DFT results

| compound | system | functional | remark | quadrupole coupling C_Q of ¹⁷O [MHz] |
|---|---|---|---|---|
| amorphous InGaO_x (In/Ga = 2/1) | O atom (bonded to 3 Ga at 1.85 to 1.87 Å), defect-free, quenched sample 5 | r2SCAN with semicore states | such values missed their lab check; a learned potential made the glass | 5.11 |